Calculated properties

Calculations on a surface Si atom (bonded to 3 Si, and to Si of the adsorbate; 1.7 Å below the adsorbate-free surface's top heavy atom) beside reacted Si2H6 (split into H5NSi (with NH2 from the slab, with no bond to the surface) and SiH3 (on Si)) on Si(100)-(2×1), with one NH2 and one H on each dimer, and every NH2 on the same side of the row (coverage 0.85 per nm²) with r²SCAN+rVV10 (remark: other products may be lower) yield a shortest Si–Si bond length of 2.36 Å, a longest Si–Si bond length of 2.41 Å and a bond distance r(Si–Si) to the adsorbate of 2.34 Å.